MACE-MPA-0 (machine-learned potential) predicts that TaZrSi [Ima2, #46] (remark: without LO-TO splitting) has a top zone-centre optical mode of 290 cm^-1. rev-vdW-DF2 gives Pt [Fm-3m] (at 16 GPa) an average DOS within approximately ±0.2 eV of the Fermi level of 1.719 states/eV per atom and an average vF of 4.455 10⁵ m/s.